First-principles data

r2SCAN+rVV10 run on (NH2 + H)/Si(100)-(2×1) with one pair on every dimer and all pairs oriented alike along the row, gain peak (mostly the N-H stretch of weakly hydrogen-bonded NH bonded to Mo and Si) in the infrared difference spectrum (after less before, reacting groups only, field normal to the surface, 20 cm-1 line width) of the step N-H* + MoO2Cl2 → N-MoO2Cl* + HCl, simulation cell of 1.2 nm² (remark: not checked against measurements; this method's intensities are noisy on Si and Ge, and weak ones by twofold or more; the product may have lower forms) finished: IR intensity increase ΔI per cell, as one line of the same peak height = 7.9 km/mol
r2SCAN+rVV10//rev-vdW-DF2 run on reaction [RuCl2(CO)3]2(g) + 5 SiH4(g) → Ru2Si3(s) + 2 SiCl2(g) + 6 CO(g) + 10 H2(g) (remark: this method missed its lab check, putting depositions too far uphill) finished: ΔE_elec of reaction = 3.45 eV, free energy of reaction, ΔGr, at 200 °C and a partial pressure of 1 bar for each gas = -4.80 eV, free energy of reaction, ΔGr, at 300 °C and a partial pressure of 1 bar for each gas = -6.35 eV, free energy of reaction, ΔGr, at 400 °C and a partial pressure of 1 bar for each gas = -7.91 eV
ωB97X-D3(BJ) run on gaseous TaF2(NH2)⁻, doublet, anion of: amidodifluorotantalum finished: Hirshfeld charge of the tantalum atom = -0.06 e, net charge on each F atom from Hirshfeld population analysis = -0.32 e, stockholder (Hirshfeld) charge on the amido ligand = -0.30 e, Ta Hirshfeld spin population = 0.92, Hirshfeld Nα − Nβ for each F atom = 0.01, Hirshfeld spin population ρs(amido) = 0.07
HSE06 on r2SCAN geometries run on amorphous InGaZnO_x (In/Ga/Zn molar ratio 2/3/1), O atom (bonded to 3 Ga; 3.57 Å from the defect) at an O vacancy (charge +2; the missing O was bonded to 1 In, 2 Ga and 1 Zn; nearest metals Ga at 1.9 Å, Ga at 2.2 Å, Zn at 2.3 Å, In at 2.7 Å and Ga at 3.0 Å) (remark: such values missed their lab check; a learned potential made the glass) finished: nuclear quadrupole coupling constant C_Q of ¹⁷O = 5.52 MHz
ωB97M-V//PBE0-D3(BJ) run on the gas-phase reaction SiH3(StBu) → SiH3(SH) + Me2C=CH2 (remark: not checked against measurements) finished: HTS − H_reactants at 298 K, single step = 223.1 kJ mol⁻¹, Δ‡G (one step, 298 K, 1 bar) = 218 kJ mol⁻¹, Δ‡G (one step, 500 K, 1 bar) = 215 kJ mol⁻¹, Δ‡G (one step, 700 K, 1 bar) = 213 kJ mol⁻¹
r2SCAN with semicore states run on amorphous InGaZnO_x (In/Ga/Zn molar ratio 3/1/1), O atom (bonded to 1 In, 1 Ga and 1 Zn at 1.87 to 2.10 Å), defect-free, melt-quenched sample 4 (remark: such values missed their lab check; a learned potential made the glass) finished: nuclear quadrupole coupling constant C_Q of ¹⁷O = 4.22 MHz
HSE run on rock-salt MgO, interstitial O, most stable configuration of each charge state (remark: the supercell may bias an open shell's anisotropy; not checked against measurements) finished: lowest principal value of the elastic dipole tensor for q = +1, EF = E_VBM (positive = expansive) = 10.7 eV, intermediate principal value of the elastic dipole tensor (positive = expansive) for charge state +1, Fermi level at the VBM = 13.7 eV, largest principal elastic dipole component, q = +1, Fermi level referenced to and set at the VBM (positive sign for lattice dilation) = 17.7 eV
scalar-relativistic r2SCAN run on an isolated pair of neutral He and Sn atoms, lowest electronic state found, head-on collision, by centre-of-mass energy (remark: not checked against measurements) finished: classical turning point at 1 eV = 1.760 Å, classical turning point at 3 eV = 1.478 Å, classical turning point at 10 eV = 1.188 Å, classical turning point at 30 eV = 0.938 Å, classical turning point at 100 eV = 0.670 Å, classical turning point at 300 eV = 0.456 Å